1. one F atom replacing one O atom in amorphous In-Zn oxide (In:Zn atomic ratio 1:2), at an O site originally bonded to Zn at 2.02 Å, In at 2.09 Å, In at 2.13 Å, Zn at 2.22 Å: DD-PBE0 (remark: a learned potential made the glass; not checked against measurements; one site in one model; may include the glass's own relaxation; the ion has left its site, so it's more like an interstitial near a neutral vacancy) (1+/1-) CTL below the CBM 0.09 eV
2. M-phase (P21/c) HfO2 (-111) film with 6 layers of metal ions and vacuum on both sides, bare, doped with 1 Ca for Hf and 1 O vacancy per 44 Å² cell, dopants in the middle layers: PBEsol on r2SCAN+rVV10 geometries (remark: not checked against measurements) solution energy (taking up rock-salt CaO and giving off monoclinic HfO2) 1.525 eV per Ca, absolute change on doping in the vacuum-level difference between the two faces 0.13 eV
3. free pair of neutral manganese atoms, lowest electronic state found, classical scattering by the repulsive part of the potential, by centre-of-mass energy: scalar-relativistic r2SCAN (remark: not checked against measurements) momentum transfer cross-section σmt at a collision energy of 100 eV 2.81 Å², momentum transfer cross-section σmt at a collision energy of 300 eV 1.78 Å², momentum transfer cross-section σmt at a collision energy of 1000 eV 0.994 Å², momentum transfer cross-section σmt at a collision energy of 3000 eV 0.520 Å²
4. gas-phase ligand exchange between WF6 and SiH(CH3)3 to form WHF5 and SiF(CH3)3: ωB97M-V//ωB97X-D3(BJ) Eckart-barrier tunneling enhancement factor at the highest saddle point at 100 °C 1, Eckart-barrier tunneling enhancement factor at the highest saddle point at 200 °C 1, Eckart-barrier tunneling enhancement factor at the highest saddle point at 300 °C 1, Eckart-barrier tunneling enhancement factor at the highest saddle point at 400 °C 1